Calculated properties

At the r2SCAN meta-GGA level, BaEu2PtO5 (P-4b2) shows a volume magnetization μ0M of 1.06 T and a spin polarization at the Fermi level of 100 %. According to r2SCAN meta-GGA, Ni5Cu6 (C2/m) has a volume magnetization μ0M of 0.18 T and a spin polarization at the Fermi level of -58 %. At the r²SCAN+rVV10 level, Gd(SH)2Cl (P21/m) shows a volume magnetization μ0M of 0.78 T. At the r²SCAN+U level, Tl2Cu3CrF12 (C2/m) shows a volume magnetization μ0M of 0.044 T and a spin polarization at the Fermi level of 100 %. At the r2SCAN meta-GGA level, Ca3Ni8Au (R3m) shows a volume magnetization μ0M of 0.18 T and a spin polarization at the Fermi level of -63 %. At the r2SCAN meta-GGA level, KCa3(CO3)4 (R32) shows a volume magnetization μ0M of 0.043 T and a spin polarization at the Fermi level of -100 %. At the r²SCAN+rVV10 level, Ba2ZnGeN (P21/m) shows a volume magnetization μ0M of 0.034 T and a spin polarization at the Fermi level of -51 %. According to r2SCAN meta-GGA, Ca3PdN (Pmma) has a volume magnetization μ0M of 0.047 T and a spin polarization at the Fermi level of 4 %.